First-principles data

TlMnUS₃ in Cmcm
functional: r²SCAN
electrons per atom (filled shells, Tl 6s): 1.9
band centre from the Fermi level (filled shells, Tl 6s): -5.71 eV
electrons per atom (filled shells, Tl 6p): 0.8
electrons per atom (filled shells, Mn 3d): 5.4
band centre from the Fermi level (filled shells, Mn 3d): -3.39 eV
electrons per atom (filled shells, U 6d): 2.2

TiTaMo6 in P4/mmm
functional: r²SCAN
colour CIELAB (L*): 81
colour CIELAB (a*): 1
colour CIELAB (b*): 0.00
colour CIELAB (C*): 1

InAl2CrSe6 in C2/c
functional: r²SCAN
net moment: 0.00 μB/atom

Ba₅AgIn₂ in I4/mcm
functional: r²SCAN
mean Bader charge (Ba): 0.96 e
mean Bader charge (Ag): -1.50 e
mean Bader charge (In): -1.61 e

Cs₃Tl₃VBr₈ in R3̄m
functional: r2SCAN+U+rVV10
hole mass (in the ab plane): 15 m_e

Pb₂Cu(PO₄)₂ in C2/m
functional: r2SCAN+U
net moment: 0.00 μB/atom

ScMn₂Co₉ in R3̄m
functional: r²SCAN
magnetisation: 1.77 T
spin polarisation at Fermi level: -67 %

YMgZnAl in F4̄3m
functional: r²SCAN
wavelength (dip in reflectance): 670 nm
reflectance (dip in reflectance): 42 %

Li₈Sb₂Se in Immm
functional: r2SCAN shifted to the HSE06 gap
refractive index at long wavelengths: 2.66
electronic permittivity: 7.09
refractive index at 589 nm: 3.08
birefringence at long wavelengths: 0.075
birefringence at 589 nm: 0.314
onset of direct absorption at 1 per μm: 1.95 eV

Tl₂Mn₃Te₆ in C2/m
functional: r2SCAN+rVV10
states at the Fermi level per eV per atom of its element (Tl 6s): 0.098
states at the Fermi level per eV per atom of its element (Tl 6p): 0.15
states at the Fermi level per eV per atom of its element (Mn 3d): 0.21
states at the Fermi level per eV per atom of its element (Te 5s): 0.015
states at the Fermi level per eV per atom of its element (Te 5p): 0.50

BaCaCoO₄ in P2₁/m
functional: r2SCAN+U
net moment: 0.00 μB/atom

CaTiMo(PO₄)₃ in R3c
functional: r2SCAN+U shifted to the HSE06 gap
refractive index at 589 nm (across c): 1.79
refractive index at 589 nm (along c): 1.26

BaAlBO4 in Cm
functional: r²SCAN
gap slope with pressure: 53.1 meV/GPa
calculated gap slope with log volume: -5.62 eV
calculated least direct gap slope with log volume: -5.35 eV
hydrostatic bulk modulus: 106 GPa

ScCoNiZn in F4̄3m
functional: r²SCAN
states at the Fermi level per eV per atom of its element (Sc 3d): 0.34
states at the Fermi level per eV per atom of its element (Co 3d): 0.25
states at the Fermi level per eV per atom of its element (Ni 3d): 0.20
states at the Fermi level per eV per atom of its element (Zn 3d): 0.009

Pd8Sn2As in P4/mmm
functional: r²SCAN
absorption of a small sphere in water (400 to 700 nm): 16 μm²/μm³
absorption of a small sphere in water (700 to 1350 nm): 3.4 μm²/μm³

Ba₂BiIrO₆ in Fm3̄m
functional: r²SCAN
reflectance (450 nm): 32 %
reflectance (550 nm): 26 %
reflectance (633 nm): 22 %
reflectance (650 nm): 22 %